crystal, symmetry, case, lab value, method, remark, me* [mₑ]
Bi3SbTe6, Cm, -, -, LDA, doubtful: the gap is so narrow that the bands may be inverted, 0.09
Cu2SO4, Fddd, "two-dimensional (2D) nanosheet, 2L", -, vdW-DF2, -, 0.65
Ga5P4As, Cm, -, -, PBE+D3, doubtful, 0.32
ScInO3, R3c, -, -, GGA-PBE, -, 0.40
GaAlB2N4, Cm, -, -, GGA-PBEsol, doubtful, 0.73
BaSrLiReO6, F-43m, -, -, r²SCAN, -, 1.05
Cd3ZnTeSSe2, Cm, -, -, LDA, -, 0.06
HfGeTi2O8, I-4m2, -, -, GGA-PBEsol, doubtful, 0.87
YLuO3, C2/m, -, -, GGA-PBEsol, doubtful, 0.46
3R-MoS2, R3m, -, "MoS2 (P63/mmc): electron mass = 0.85 m_e (approximate, electron-doped surface layer, density of order 1e13 cm-2, ARPES)", non-SCC DFTB+LJ (tight binding), -, 0.89
Sn3ZnO4, Pmm2, "two-dimensional (2D) nanosheet, 2L", -, LDA, -, 0.77
BiSbTe3, R3m, "sheet, 1 layer", -, LDA, -, 0.09
2H-SnS2, -, "two-dimensional (2D) nanosheet, 2L", -, PBEsol+D3(BJ), -, 0.38
β-InSe, -, "two-dimensional (2D) nanosheet, 1 monolayer", -, PBE+D3(BJ), -, 0.18
BN, P-6m2, "two-dimensional (2D) nanosheet, 4L", -, GGA-PBEsol, -, 0.53
In2GaAlO6, R3, -, -, GGA-PBEsol, -, 0.23
Sn3Se4S2, P-1, -, -, GLLB-SC, doubtful, 0.38
InGaSeTe, R3m, -, -, PBE+D3(BJ), -, 0.07
Sn2GeSiO8, C2/m, -, -, GGA-PBE, -, 0.21
Hf2PtNiSn2, R3m, -, -, PW91, -, 0.79
TaVNb2O10, Cm, -, -, GGA-PBEsol, doubtful, 0.59
Mg4Cd2SSe2Te3, Cm, -, -, GLLB-SC, -, 0.25
GaSBr, Pmmn, -, -, LDA, doubtful, 0.62
HfZrBr6Cl2, P1, -, -, PBE+D3(BJ), doubtful, 3.78
Mg2Zn2S3Te, Amm2, -, -, GGA-PBE, -, 0.19
beta-GaS, -, "two-dimensional (2D) nanosheet, 3L", -, GLLB-SC, -, 0.53
InGaS2, P63mc, "sheet, 4 layers", -, optB88-vdW, -, 0.21
Al5P4As, R3m, -, -, GGA-PBE, -, 0.33
Na2Li4MnCl8, I4/mmm, -, -, r2SCAN+rVV10, doubtful, 4.27
ScGe2SbS5, P3m1, -, -, revTPSS, doubtful, 0.72
fergusonite YNbO4, -, -, -, r2SCAN+D3(BJ)-ATM, doubtful, 1.62
W2MoS4Se2, Cm, -, -, GGA-PBE, doubtful, 0.59